First-principles data

orthorhombic Zr2CN [Pnnm, No. 58] | HSEsol | electronic DOS in a window of about ±0.2 eV centered on the Fermi energy 0.218 states/eV per atom
orthorhombic Ru2Cu2Co [Immm, No. 71] | r2SCAN meta-GGA | electronic DOS in a window of about ±0.2 eV centered on the Fermi energy 0.780 states/eV per atom | DOS spin polarization near EF 13.19 % | largest local magnetic moment (spin contribution) 1.986 Bohr magnetons
tetragonal In2GaAsBi2 [I-4m2, No. 119], at the lattice parameters of In2GaAsSb2 | optB86b-vdW | electronic DOS in a window of about ±0.2 eV centered on the Fermi energy 0.075 states/eV per atom
AlB2-type MgB2 [P6/mmm, No. 191], [1-100]–[11-20] shear strain: +1.5% | SCAN+rVV10 | electronic DOS in a window of about ±0.2 eV centered on the Fermi energy 0.219 states/eV per atom | ⟨vF⟩ 8.655 10⁵ m/s | strain energy 1.355 meV/atom | shear stress component 3.004 GPa
Ti3WPd2 [Cmmm], at 4.5 GPa | DFT (PBEsol) | electronic DOS in a window of about ±0.2 eV centered on the Fermi energy 0.920 states/eV per atom
tetragonal DyIrSi3 [I4mm, No. 107] | LDA (VWN) | electronic DOS in a window of about ±0.2 eV centered on the Fermi energy 2.416 states/eV per atom | DOS spin polarization near EF -89.77 % | largest local magnetic moment (spin contribution) 4.657 Bohr magnetons; vs experiment: ordered moment 8.7 μB (for Dy, average moment, incommensurate modulated structure, 161Dy Mossbauer)
tetragonal VZnGa2 [P4/mmm, No. 123] | DFT-LDA | electronic DOS in a window of about ±0.2 eV centered on the Fermi energy 0.875 states/eV per atom | ⟨vF⟩ 2.781 10⁵ m/s | DOS spin polarization near EF 23.88 % | largest local magnetic moment (spin contribution) 0.276 Bohr magnetons
TiNb2Mn3 [P4/mmm] | r2SCAN-L | electronic DOS in a window of about ±0.2 eV centered on the Fermi energy 0.587 states/eV per atom | DOS spin polarization near EF -38.72 % | largest local magnetic moment (spin contribution) 0.342 Bohr magnetons
tetragonal HfTiSi [P4/nmm, No. 129], +2.4% strain along the [110] axis, no transverse cell relaxation | WC | electronic DOS in a window of about ±0.2 eV centered on the Fermi energy 0.837 states/eV per atom
trigonal WMo2AlN4 [P3m1, No. 156] | HSE06 hybrid DFT | electronic DOS in a window of about ±0.2 eV centered on the Fermi energy 0.425 states/eV per atom
Ni3AuSn2 [P-3m1] | DFT (PBEsol) | electronic DOS in a window of about ±0.2 eV centered on the Fermi energy 0.411 states/eV per atom | GH 39.38 GPa | E_VRH 109.1 GPa | C11 238.5 GPa | C12 150.6 GPa | C13 103.4 GPa
monoclinic In2BNP2 [Cm, No. 8], under uniaxial strain of -0.75% in the [001] direction | DFT (PBEsol) | electronic DOS in a window of about ±0.2 eV centered on the Fermi energy 0.059 states/eV per atom | strain energy 0.307 meV/atom | uniaxial normal stress (compression negative) -0.827 GPa
W3GeSi2 [P4/mmm] | LDA (VWN) | electronic DOS in a window of about ±0.2 eV centered on the Fermi energy 0.948 states/eV per atom
tetragonal KSrHf2O6 [P4/mmm, No. 123] | OFR2 | electronic DOS in a window of about ±0.2 eV centered on the Fermi energy 0.537 states/eV per atom
orthorhombic Cu2SiO3 [Imm2, No. 44] | MS1 | electronic DOS in a window of about ±0.2 eV centered on the Fermi energy 0.274 states/eV per atom
orthorhombic CuGeTe [Pmn21, No. 31] | HSE06 hybrid DFT | electronic DOS in a window of about ±0.2 eV centered on the Fermi energy 0.360 states/eV per atom
La2Ni3Ga [P-6m2] | DFT (PBEsol) | electronic DOS in a window of about ±0.2 eV centered on the Fermi energy 0.891 states/eV per atom | free-carrier plasma energy averaged over all directions 3.262 eV | intraband plasma energy for polarisation parallel to the basal plane 3.522 eV | bare c-axis plasma frequency ωp,c 2.664 eV | (ρλ)_avg over directions 16.19 10⁻¹⁶ Ω m² | (ρλ)_ab 13.21 10⁻¹⁶ Ω m²
tetragonal PdNi4Zn5 [P4/mmm, No. 123] | LAK | electronic DOS in a window of about ±0.2 eV centered on the Fermi energy 0.328 states/eV per atom
hexagonal Be5Zr [P6/mmm, No. 191] | DFT (PBEsol) | electronic DOS in a window of about ±0.2 eV centered on the Fermi energy 0.285 states/eV per atom | free-carrier plasma energy averaged over all directions 3.435 eV | intraband plasma energy for polarisation parallel to the basal plane 3.397 eV | bare c-axis plasma frequency ωp,c 3.509 eV | (ρλ)_avg over directions 19.75 10⁻¹⁶ Ω m² | (ρλ)_ab 20.05 10⁻¹⁶ Ω m²
hexagonal close-packed Ir, (11-20)-plane biaxial strain: +2.4% | r2SCAN+SOC | electronic DOS in a window of about ±0.2 eV centered on the Fermi energy 1.211 states/eV per atom | ⟨vF⟩ 4.817 10⁵ m/s
cubic CaMg [Pm-3m, No. 221] | BEEF-vdW | electronic DOS in a window of about ±0.2 eV centered on the Fermi energy 0.903 states/eV per atom | ⟨vF⟩ 5.660 10⁵ m/s | free-carrier plasma energy averaged over all directions 5.648 eV | (ρλ)_avg over directions 10.89 10⁻¹⁶ Ω m²
Ga5As2Sb3 [R3m] | optB86b-vdW | electronic DOS in a window of about ±0.2 eV centered on the Fermi energy 0.036 states/eV per atom
tetragonal BaAu2GaGe [I-4m2, No. 119], -2.25% (110) biaxial strain, out-of-plane dimension fixed | r2SCAN+SOC | electronic DOS in a window of about ±0.2 eV centered on the Fermi energy 0.416 states/eV per atom | strain energy 11.50 meV/atom | average in-plane stress (tensile positive) -3.845 GPa
cubic ScCdNi4 [F-43m, No. 216], at the lattice parameters of ScMnNi4 | DFT (PBEsol) | electronic DOS in a window of about ±0.2 eV centered on the Fermi energy 0.652 states/eV per atom